DFT results

a collision-limit estimate on PBE0-D3(BJ) predicts that the gas-phase reaction SnF3(OH) → SnF2(OH) + F (remark: not checked against measurements) has a log10 of the upper limit to the high-pressure-limit rate constant (s⁻¹) at 200 °C of -30.8, a log10 of the upper limit to the high-pressure-limit rate constant (s⁻¹) at 300 °C of -22.4 and a log10 of the upper limit to the high-pressure-limit rate constant (s⁻¹) at 400 °C of -16.4.
a collision-limit estimate on ωB97M-V//PBE0-D3(BJ) gives the gas-phase reaction [MoCl4]2 → 2 MoCl4 (remark: not checked against measurements; a ground state's spin is unsure; at the collision or kT/h limit) a log10 of the upper limit to the high-pressure-limit rate constant (s⁻¹) at 300 °C of 13.1.
a collision-limit estimate on CCSD(T)//PBE0-D3(BJ) predicts that the gas-phase reaction ZrF(OH)3 → ZrF(OH)2 + OH (remark: not checked against measurements) has a log10 of the upper limit to the high-pressure-limit rate constant (s⁻¹) at 200 °C of -40.6, a log10 of the upper limit to the high-pressure-limit rate constant (s⁻¹) at 300 °C of -30.5 and a log10 of the upper limit to the high-pressure-limit rate constant (s⁻¹) at 400 °C of -23.5.
a collision-limit estimate on r2SCAN-D4//PBE0-D3(BJ) gives the gas-phase reaction Hf(nPr)(NMe2)3 → Hf(NMe2)3 + nPr (remark: not checked against measurements) a log10 of the upper limit to the high-pressure-limit rate constant (s⁻¹) at 200 °C of -11.5, a log10 of the upper limit to the high-pressure-limit rate constant (s⁻¹) at 300 °C of -6.0 and a log10 of the upper limit to the high-pressure-limit rate constant (s⁻¹) at 400 °C of -2.2.
a collision-limit estimate on r2SCAN-D4//PBE0-D3(BJ) gives the gas-phase reaction Ca(nacnac)2 → Ca(nacnac) + nacnac (nacnac: N,N'-dimethyl-2,4-pentanediiminato) (remark: not checked against measurements) a log10 of the upper limit to the high-pressure-limit rate constant (s⁻¹) at 200 °C of -24.2, a log10 of the upper limit to the high-pressure-limit rate constant (s⁻¹) at 300 °C of -16.3 and a log10 of the upper limit to the high-pressure-limit rate constant (s⁻¹) at 400 °C of -10.8.
a collision-limit estimate on r2SCAN-D4//PBE0-D3(BJ) predicts that the gas-phase reaction Ru(vtms)(CO)4 → Ru(vtms)(CO)3 + CO (vtms: vinyltrimethylsilane) (remark: not checked against measurements) has a log10 of the upper limit to the high-pressure-limit rate constant (s⁻¹) at 200 °C of 2.5, a log10 of the upper limit to the high-pressure-limit rate constant (s⁻¹) at 300 °C of 5.1 and a log10 of the upper limit to the high-pressure-limit rate constant (s⁻¹) at 400 °C of 7.0.
a collision-limit estimate on ωB97M-V//PBE0-D3(BJ) predicts that the gas-phase reaction Cr(C2Me2)(CO)5 → Cr(C2Me2)(CO)4 + CO (C2Me2: 2-butyne) (remark: not checked against measurements) has a log10 of the upper limit to the high-pressure-limit rate constant (s⁻¹) at 200 °C of 11.3, a log10 of the upper limit to the high-pressure-limit rate constant (s⁻¹) at 300 °C of 12.3 and a log10 of the upper limit to the high-pressure-limit rate constant (s⁻¹) at 400 °C of 13.1.
a collision-limit estimate on CCSD(T)//PBE0-D3(BJ) predicts that the gas-phase reaction SeMe(nPr) → SeMe + nPr (remark: not checked against measurements) has a log10 of the upper limit to the high-pressure-limit rate constant (s⁻¹) at 200 °C of -9.7, a log10 of the upper limit to the high-pressure-limit rate constant (s⁻¹) at 300 °C of -4.6 and a log10 of the upper limit to the high-pressure-limit rate constant (s⁻¹) at 400 °C of -1.1.
a collision-limit estimate on CCSD(T)//PBE0-D3(BJ) predicts that the gas-phase reaction [Sc(SH)3]2 → 2 Sc(SH)3 (remark: not checked against measurements) has a log10 of the upper limit to the high-pressure-limit rate constant (s⁻¹) at 200 °C of -6.0, a log10 of the upper limit to the high-pressure-limit rate constant (s⁻¹) at 300 °C of -1.4 and a log10 of the upper limit to the high-pressure-limit rate constant (s⁻¹) at 400 °C of 1.8.
a collision-limit estimate on CCSD(T)//PBE0-D3(BJ) gives the gas-phase reaction [Zn(SiH3)2]2 → 2 Zn(SiH3)2 (remark: not checked against measurements; at the collision or kT/h limit) a log10 of the upper limit to the high-pressure-limit rate constant (s⁻¹) at 400 °C of 13.1.
a collision-limit estimate on PBE0-D3(BJ) predicts that the gas-phase reaction Si(NMe2)3(dmae) → Si(NMe2)3 + dmae (dmae: 2-dimethylaminoethoxo) (remark: not checked against measurements) has a log10 of the upper limit to the high-pressure-limit rate constant (s⁻¹) at 200 °C of -29.4, a log10 of the upper limit to the high-pressure-limit rate constant (s⁻¹) at 300 °C of -20.5 and a log10 of the upper limit to the high-pressure-limit rate constant (s⁻¹) at 400 °C of -14.2.
a collision-limit estimate on CCSD(T)//PBE0-D3(BJ) predicts that the gas-phase reaction GaH2(NEtMe) → GaH(NEtMe) + H (remark: not checked against measurements) has a log10 of the upper limit to the high-pressure-limit rate constant (s⁻¹) at 200 °C of -21.9, a log10 of the upper limit to the high-pressure-limit rate constant (s⁻¹) at 300 °C of -15.2 and a log10 of the upper limit to the high-pressure-limit rate constant (s⁻¹) at 400 °C of -10.5.
a collision-limit estimate on ωB97M-V//PBE0-D3(BJ) predicts that the gas-phase reaction SnHI3 → SnI3 + H (remark: not checked against measurements) has a log10 of the upper limit to the high-pressure-limit rate constant (s⁻¹) at 200 °C of -12.7, a log10 of the upper limit to the high-pressure-limit rate constant (s⁻¹) at 300 °C of -7.5 and a log10 of the upper limit to the high-pressure-limit rate constant (s⁻¹) at 400 °C of -3.9.
a collision-limit estimate on PBE0-D3(BJ) predicts that the gas-phase reaction [Be(NEt2)2]2 → 2 Be(NEt2)2 (remark: not checked against measurements) has a log10 of the upper limit to the high-pressure-limit rate constant (s⁻¹) at 200 °C of -0.3, a log10 of the upper limit to the high-pressure-limit rate constant (s⁻¹) at 300 °C of 3.6 and a log10 of the upper limit to the high-pressure-limit rate constant (s⁻¹) at 400 °C of 6.4.
a collision-limit estimate on ωB97M(2)//PBE0-D3(BJ) predicts that the gas-phase reaction Hf(NMe2)3(NEtMe) → Hf(NMe2)2(NEtMe) + NMe2 (remark: not checked against measurements) has a log10 of the upper limit to the high-pressure-limit rate constant (s⁻¹) at 200 °C of -24.1, a log10 of the upper limit to the high-pressure-limit rate constant (s⁻¹) at 300 °C of -16.4 and a log10 of the upper limit to the high-pressure-limit rate constant (s⁻¹) at 400 °C of -11.0.
a collision-limit estimate on PBE0-D3(BJ) gives the gas-phase reaction Zr(CH2SiMe3)(NMe2)3 → Zr(NMe2)3 + CH2SiMe3 (remark: not checked against measurements) a log10 of the upper limit to the high-pressure-limit rate constant (s⁻¹) at 200 °C of -13.9, a log10 of the upper limit to the high-pressure-limit rate constant (s⁻¹) at 300 °C of -7.9 and a log10 of the upper limit to the high-pressure-limit rate constant (s⁻¹) at 400 °C of -3.6.
a collision-limit estimate on CCSD(T)//PBE0-D3(BJ) gives the gas-phase reaction SiF3(OH) → SiF2(OH) + F (remark: not checked against measurements) a log10 of the upper limit to the high-pressure-limit rate constant (s⁻¹) at 200 °C of -58.0, a log10 of the upper limit to the high-pressure-limit rate constant (s⁻¹) at 300 °C of -44.8 and a log10 of the upper limit to the high-pressure-limit rate constant (s⁻¹) at 400 °C of -35.5.
a collision-limit estimate on PBE0-D3(BJ) predicts that the gas-phase reaction [Cd(OEt)2]2 → 2 Cd(OEt)2 (remark: not checked against measurements) has a log10 of the upper limit to the high-pressure-limit rate constant (s⁻¹) at 200 °C of 2.5, a log10 of the upper limit to the high-pressure-limit rate constant (s⁻¹) at 300 °C of 5.4 and a log10 of the upper limit to the high-pressure-limit rate constant (s⁻¹) at 400 °C of 7.4.
a collision-limit estimate on r2SCAN-D4//PBE0-D3(BJ) gives the gas-phase reaction Ta(tBu)Cl4 → TaCl4 + tBu (remark: not checked against measurements) a log10 of the upper limit to the high-pressure-limit rate constant (s⁻¹) at 200 °C of 2.4, a log10 of the upper limit to the high-pressure-limit rate constant (s⁻¹) at 300 °C of 5.4 and a log10 of the upper limit to the high-pressure-limit rate constant (s⁻¹) at 400 °C of 7.4.
a collision-limit estimate on CCSD(T)//PBE0-D3(BJ) gives the gas-phase reaction Rh(EtCp)(cod) → Rh(cod) + EtCp (cod: 1,5-cyclooctadiene) (remark: not checked against measurements) a log10 of the upper limit to the high-pressure-limit rate constant (s⁻¹) at 200 °C of -24.7, a log10 of the upper limit to the high-pressure-limit rate constant (s⁻¹) at 300 °C of -16.7 and a log10 of the upper limit to the high-pressure-limit rate constant (s⁻¹) at 400 °C of -11.0.
a collision-limit estimate on ωB97M(2)//PBE0-D3(BJ) predicts that the gas-phase reaction MoF5(NiPr2) → MoF5 + NiPr2 (remark: not checked against measurements) has a log10 of the upper limit to the high-pressure-limit rate constant (s⁻¹) at 200 °C of -2.5, a log10 of the upper limit to the high-pressure-limit rate constant (s⁻¹) at 300 °C of 1.5 and a log10 of the upper limit to the high-pressure-limit rate constant (s⁻¹) at 400 °C of 4.3.
a collision-limit estimate on ωB97M(2)//PBE0-D3(BJ) predicts that the gas-phase reaction InBr3(NH2Me) → InBr3 + MeNH2 (remark: not checked against measurements) has a log10 of the upper limit to the high-pressure-limit rate constant (s⁻¹) at 200 °C of 3.5, a log10 of the upper limit to the high-pressure-limit rate constant (s⁻¹) at 300 °C of 6.0 and a log10 of the upper limit to the high-pressure-limit rate constant (s⁻¹) at 400 °C of 7.8.
a collision-limit estimate on ωB97M-V//PBE0-D3(BJ) predicts that the gas-phase reaction W(tBu)F5 → WF5 + tBu (remark: not checked against measurements) has a log10 of the upper limit to the high-pressure-limit rate constant (s⁻¹) at 200 °C of 3.3, a log10 of the upper limit to the high-pressure-limit rate constant (s⁻¹) at 300 °C of 6.3 and a log10 of the upper limit to the high-pressure-limit rate constant (s⁻¹) at 400 °C of 8.5.
a collision-limit estimate on CCSD(T)//PBE0-D3(BJ) predicts that the gas-phase reaction GaH3(C2H4) → GaH3 + C2H4 (remark: not checked against measurements; a ligand is only loosely held; at the collision or kT/h limit) has a log10 of the upper limit to the high-pressure-limit rate constant (s⁻¹) at 400 °C of 13.1.